When O vacancy in Pr2O2Te (I4/mmm) is calculated with DD-RSH-CAM (remark: further charges may be stable; 4f levels left out), the ε(+/2+) − Ev is 0.77 eV, the Ec − ε(+/2+) is 1.89 eV, the ε(0/+) − Ev is 1.72 eV and the Ec − ε(0/+) is 0.95 eV.